{"formula": "Pt₂WGe₃", "sg": "Pmc2₁, No. 26", "case": "neutral interstitial germanium, 24-atom host supercell", "xc": "r²SCAN", "maximum host-atom displacement Δr_max [Å]": 1.568}
{"formula": "InAs", "sg": "P4₂/mnm, No. 136", "case": "neutral interstitial indium, 32-atom host supercell", "xc": "r²SCAN", "maximum host-atom displacement Δr_max [Å]": 0.362}
{"formula": "Hf2Ge", "sg": "P-62m", "case": "neutral H interstitial, 27-atom cell", "xc": "r²SCAN", "maximum host-atom displacement Δr_max [Å]": 0.073}
{"formula": "ZnCd₅SeTe₅", "sg": "Cm, No. 8", "case": "neutral copper interstitial, 36-atom host supercell", "xc": "r²SCAN", "maximum host-atom displacement Δr_max [Å]": 0.153}
{"formula": "AlKS₂", "sg": "C2, No. 5", "case": "neutral interstitial potassium, 32-atom host supercell", "xc": "r²SCAN", "maximum host-atom displacement Δr_max [Å]": 1.431}
{"formula": "Si₃CGe₂", "sg": "Cm, No. 8", "case": "neutral silicon vacancy defect (site 3 of 3), 36-atom host supercell", "xc": "r²SCAN", "maximum host-atom displacement Δr_max [Å]": 0.366}
{"formula": "Y8PTe4Se3", "sg": "R-3m", "case": "neutral He interstitial, 32-atom cell", "xc": "r²SCAN", "maximum host-atom displacement Δr_max [Å]": 0.116}
{"formula": "Rh₂LaP₂", "sg": "P3₂21, No. 154", "case": "neutral hydrogen interstitial, 30-atom host supercell", "xc": "r²SCAN", "maximum host-atom displacement Δr_max [Å]": 0.397}
{"formula": "W₂Nb₅", "sg": "I4/mmm, No. 139", "case": "neutral niobium vacancy defect (site 2 of 3), 35-atom host supercell", "xc": "r²SCAN", "maximum host-atom displacement Δr_max [Å]": 0.090}
{"formula": "InZr₆Hf", "sg": "P4/mmm, No. 123", "case": "neutral interstitial indium, 32-atom host supercell", "xc": "r²SCAN", "maximum host-atom displacement Δr_max [Å]": 1.385}
{"formula": "MnK₄Cl₆", "sg": "Im3̄m, No. 229", "case": "neutral chlorine vacancy defect, 44-atom host supercell", "xc": "r²SCAN", "maximum host-atom displacement Δr_max [Å]": 0.061}
{"formula": "In₈P₄As₃Sb", "sg": "P3m1, No. 156", "case": "neutral interstitial indium, 48-atom host supercell", "xc": "r²SCAN", "maximum host-atom displacement Δr_max [Å]": 0.203}
{"formula": "CuMg₂As₂O₈", "sg": "P1̄, No. 2", "case": "neutral helium interstitial, 26-atom host supercell", "xc": "r²SCAN", "maximum host-atom displacement Δr_max [Å]": 0.151}
{"formula": "SnSi4Ge5", "sg": "R3m", "case": "neutral Li interstitial, 30-atom cell", "xc": "r²SCAN", "maximum host-atom displacement Δr_max [Å]": 0.109}
{"formula": "Au6CuInSn8", "sg": "P-3m1", "case": "neutral Cu interstitial, 48-atom cell", "xc": "r²SCAN", "maximum host-atom displacement Δr_max [Å]": 0.266}
{"formula": "HgSn₂MgTe₄", "sg": "P2/m, No. 10", "case": "neutral lithium interstitial, 32-atom host supercell", "xc": "r²SCAN", "maximum host-atom displacement Δr_max [Å]": 0.262}